First-principles data

- La$_6$CO$_5$ [#12]: r²SCAN 44 component of the elastic stiffness tensor in Voigt notation 75.2 GPa, 55 component of the elastic stiffness tensor in Voigt notation 75.6 GPa, 66 component of the elastic stiffness tensor in Voigt notation 63.6 GPa, 15 component of the elastic stiffness tensor in Voigt notation -15.8 GPa, 25 component of the elastic stiffness tensor in Voigt notation 15.6 GPa, 35 component of the elastic stiffness tensor in Voigt notation -0.4 GPa
- AuCa₂NSr [P4/mmm]: r²SCAN 11 component of the elastic stiffness tensor in Voigt notation 114 GPa, 12 component of the elastic stiffness tensor in Voigt notation 29.5 GPa, 13 component of the elastic stiffness tensor in Voigt notation 25.8 GPa, 33 component of the elastic stiffness tensor in Voigt notation 96.1 GPa, 44 component of the elastic stiffness tensor in Voigt notation 22.0 GPa, 66 component of the elastic stiffness tensor in Voigt notation 27.7 GPa
- C12H12N10O10S2Zn [P-1]: r2SCAN+rVV10 11 component of the elastic stiffness tensor in Voigt notation 18.1 GPa, 12 component of the elastic stiffness tensor in Voigt notation 18.0 GPa, 13 component of the elastic stiffness tensor in Voigt notation 13.4 GPa, 22 component of the elastic stiffness tensor in Voigt notation 41.5 GPa, 23 component of the elastic stiffness tensor in Voigt notation 14.6 GPa, 33 component of the elastic stiffness tensor in Voigt notation 30.2 GPa
- Co$_2$Ni$_8$Pt [#12]: r²SCAN 44 component of the elastic stiffness tensor in Voigt notation 151 GPa, 55 component of the elastic stiffness tensor in Voigt notation 79.9 GPa, 66 component of the elastic stiffness tensor in Voigt notation 144 GPa, 15 component of the elastic stiffness tensor in Voigt notation -22.3 GPa, 25 component of the elastic stiffness tensor in Voigt notation -10.5 GPa, 35 component of the elastic stiffness tensor in Voigt notation 27.8 GPa
- BaLa$_8$Co$_4$ [#87]: r²SCAN 16 component of the elastic stiffness tensor in Voigt notation 0.6 GPa
- MnCo$_3$Ga$_4$ [#123]: r²SCAN 11 component of the elastic stiffness tensor in Voigt notation 200 GPa, 12 component of the elastic stiffness tensor in Voigt notation 119 GPa, 13 component of the elastic stiffness tensor in Voigt notation 121 GPa, 33 component of the elastic stiffness tensor in Voigt notation 198 GPa, 44 component of the elastic stiffness tensor in Voigt notation 104 GPa, 66 component of the elastic stiffness tensor in Voigt notation 114 GPa
- Ru$_2$ZrSn [#123]: r²SCAN 11 component of the elastic stiffness tensor in Voigt notation 316 GPa, 12 component of the elastic stiffness tensor in Voigt notation 145 GPa, 13 component of the elastic stiffness tensor in Voigt notation 148 GPa, 33 component of the elastic stiffness tensor in Voigt notation 325 GPa, 44 component of the elastic stiffness tensor in Voigt notation 102 GPa, 66 component of the elastic stiffness tensor in Voigt notation 129 GPa
- MoPd2 [Immm]: r²SCAN 44 component of the elastic stiffness tensor in Voigt notation 144 GPa, 55 component of the elastic stiffness tensor in Voigt notation 66.0 GPa, 66 component of the elastic stiffness tensor in Voigt notation 137 GPa
- Ni$_3$Rh$_4$ [#8]: r²SCAN 11 component of the elastic stiffness tensor in Voigt notation 395 GPa, 12 component of the elastic stiffness tensor in Voigt notation 183 GPa, 13 component of the elastic stiffness tensor in Voigt notation 129 GPa, 22 component of the elastic stiffness tensor in Voigt notation 326 GPa, 23 component of the elastic stiffness tensor in Voigt notation 180 GPa, 33 component of the elastic stiffness tensor in Voigt notation 376 GPa
- SnGeSiO$_6$ [#149]: r²SCAN 11 component of the elastic stiffness tensor in Voigt notation 474 GPa, 12 component of the elastic stiffness tensor in Voigt notation 172 GPa, 13 component of the elastic stiffness tensor in Voigt notation 147 GPa, 33 component of the elastic stiffness tensor in Voigt notation 369 GPa, 44 component of the elastic stiffness tensor in Voigt notation 148 GPa, 15 component of the elastic stiffness tensor in Voigt notation -23.9 GPa
- ScCoC2 [Amm2]: r²SCAN 44 component of the elastic stiffness tensor in Voigt notation 146 GPa, 55 component of the elastic stiffness tensor in Voigt notation 84.6 GPa, 66 component of the elastic stiffness tensor in Voigt notation 78.6 GPa
- Ag2NiPdF6 [P-1]: r2SCAN+U 45 component of the elastic stiffness tensor in Voigt notation 0.1 GPa, 46 component of the elastic stiffness tensor in Voigt notation -0.1 GPa, 56 component of the elastic stiffness tensor in Voigt notation -1.7 GPa
- HfZrRhIr [#216]: r²SCAN (remark: elastically unstable) 11 component of the elastic stiffness tensor in Voigt notation 191 GPa, 12 component of the elastic stiffness tensor in Voigt notation 198 GPa, 44 component of the elastic stiffness tensor in Voigt notation 54.8 GPa
- SrSbS$_3$ [#62]: r²SCAN 44 component of the elastic stiffness tensor in Voigt notation 33.7 GPa, 55 component of the elastic stiffness tensor in Voigt notation 31.0 GPa, 66 component of the elastic stiffness tensor in Voigt notation 32.7 GPa
- NbVCo [Amm2]: r²SCAN 44 component of the elastic stiffness tensor in Voigt notation 67.4 GPa, 55 component of the elastic stiffness tensor in Voigt notation 65.3 GPa, 66 component of the elastic stiffness tensor in Voigt notation 69.5 GPa
- Ti(SeO$_3$)$_2$ [#14]: r²SCAN 46 component of the elastic stiffness tensor in Voigt notation 30.4 GPa
- BN [Fmm2]: r2SCAN+rVV10 (remark: elastically unstable) 11 component of the elastic stiffness tensor in Voigt notation 920 GPa, 12 component of the elastic stiffness tensor in Voigt notation 3.6 GPa, 13 component of the elastic stiffness tensor in Voigt notation 201 GPa, 22 component of the elastic stiffness tensor in Voigt notation 37.3 GPa, 23 component of the elastic stiffness tensor in Voigt notation -7.1 GPa, 33 component of the elastic stiffness tensor in Voigt notation 926 GPa
- SrCaZnAl [#38]: r²SCAN 44 component of the elastic stiffness tensor in Voigt notation 19.8 GPa, 55 component of the elastic stiffness tensor in Voigt notation 11.2 GPa, 66 component of the elastic stiffness tensor in Voigt notation 21.6 GPa
- La(SH)$_2$Br [#11]: r²SCAN 46 component of the elastic stiffness tensor in Voigt notation 1.4 GPa
- Rb$_3$CrF$_6$ [#225]: r2SCAN+U 11 component of the elastic stiffness tensor in Voigt notation 94.2 GPa, 12 component of the elastic stiffness tensor in Voigt notation 12.7 GPa, 44 component of the elastic stiffness tensor in Voigt notation 0.8 GPa
- Zr6GeAs3P2 [C2/m]: r²SCAN 46 component of the elastic stiffness tensor in Voigt notation -19.7 GPa
- Pb2HgF6 [Immm]: r²SCAN 11 component of the elastic stiffness tensor in Voigt notation 92.4 GPa, 12 component of the elastic stiffness tensor in Voigt notation 61.5 GPa, 13 component of the elastic stiffness tensor in Voigt notation 61.6 GPa, 22 component of the elastic stiffness tensor in Voigt notation 126 GPa, 23 component of the elastic stiffness tensor in Voigt notation 66.7 GPa, 33 component of the elastic stiffness tensor in Voigt notation 117 GPa
- Mg2InVN4 [Pmn21]: r²SCAN 44 component of the elastic stiffness tensor in Voigt notation 63.1 GPa, 55 component of the elastic stiffness tensor in Voigt notation 66.9 GPa, 66 component of the elastic stiffness tensor in Voigt notation 59.8 GPa
- Nb$_2$W$_3$B$_2$ [#12]: r²SCAN 11 component of the elastic stiffness tensor in Voigt notation 371 GPa, 12 component of the elastic stiffness tensor in Voigt notation 223 GPa, 13 component of the elastic stiffness tensor in Voigt notation 237 GPa, 22 component of the elastic stiffness tensor in Voigt notation 481 GPa, 23 component of the elastic stiffness tensor in Voigt notation 148 GPa, 33 component of the elastic stiffness tensor in Voigt notation 493 GPa
- Mg$_2$MnSbO$_6$ [#11]: r2SCAN+U 11 component of the elastic stiffness tensor in Voigt notation 259 GPa, 12 component of the elastic stiffness tensor in Voigt notation 89.5 GPa, 13 component of the elastic stiffness tensor in Voigt notation 104 GPa, 22 component of the elastic stiffness tensor in Voigt notation 306 GPa, 23 component of the elastic stiffness tensor in Voigt notation 114 GPa, 33 component of the elastic stiffness tensor in Voigt notation 350 GPa
- Rb$_2$Li$_5$B$_7$O$_{14}$ [#40]: r²SCAN 11 component of the elastic stiffness tensor in Voigt notation 46.0 GPa, 12 component of the elastic stiffness tensor in Voigt notation 10.7 GPa, 13 component of the elastic stiffness tensor in Voigt notation 10.5 GPa, 22 component of the elastic stiffness tensor in Voigt notation 130 GPa, 23 component of the elastic stiffness tensor in Voigt notation 26.4 GPa, 33 component of the elastic stiffness tensor in Voigt notation 181 GPa
- ScNi$_4$In [#216]: r²SCAN 11 component of the elastic stiffness tensor in Voigt notation 238 GPa, 12 component of the elastic stiffness tensor in Voigt notation 127 GPa, 44 component of the elastic stiffness tensor in Voigt notation 83.2 GPa
- Y3CuSiSe7 [P63]: r²SCAN 11 component of the elastic stiffness tensor in Voigt notation 111 GPa, 12 component of the elastic stiffness tensor in Voigt notation 37.9 GPa, 13 component of the elastic stiffness tensor in Voigt notation 46.4 GPa, 33 component of the elastic stiffness tensor in Voigt notation 67.0 GPa, 44 component of the elastic stiffness tensor in Voigt notation 32.3 GPa
- U$_3$VSb$_5$ [#193]: r²SCAN 11 component of the elastic stiffness tensor in Voigt notation 128 GPa, 12 component of the elastic stiffness tensor in Voigt notation 43.0 GPa, 13 component of the elastic stiffness tensor in Voigt notation 46.9 GPa, 33 component of the elastic stiffness tensor in Voigt notation 128 GPa, 44 component of the elastic stiffness tensor in Voigt notation 43.8 GPa
- NbSiO$_4$ [#141]: r²SCAN 11 component of the elastic stiffness tensor in Voigt notation 400 GPa, 12 component of the elastic stiffness tensor in Voigt notation 46.9 GPa, 13 component of the elastic stiffness tensor in Voigt notation 141 GPa, 33 component of the elastic stiffness tensor in Voigt notation 571 GPa, 44 component of the elastic stiffness tensor in Voigt notation 117 GPa, 66 component of the elastic stiffness tensor in Voigt notation 15.7 GPa
- V$_3$W$_3$Si$_2$ [#155]: r²SCAN 11 component of the elastic stiffness tensor in Voigt notation 454 GPa, 12 component of the elastic stiffness tensor in Voigt notation 151 GPa, 13 component of the elastic stiffness tensor in Voigt notation 163 GPa, 33 component of the elastic stiffness tensor in Voigt notation 443 GPa, 44 component of the elastic stiffness tensor in Voigt notation 166 GPa, 14 component of the elastic stiffness tensor in Voigt notation 22.4 GPa
- C4H8N4 [P21/c]: r2SCAN+rVV10 44 component of the elastic stiffness tensor in Voigt notation 10.9 GPa, 55 component of the elastic stiffness tensor in Voigt notation 7.7 GPa, 66 component of the elastic stiffness tensor in Voigt notation 3.9 GPa, 15 component of the elastic stiffness tensor in Voigt notation 3.9 GPa, 25 component of the elastic stiffness tensor in Voigt notation 0.8 GPa, 35 component of the elastic stiffness tensor in Voigt notation 1.0 GPa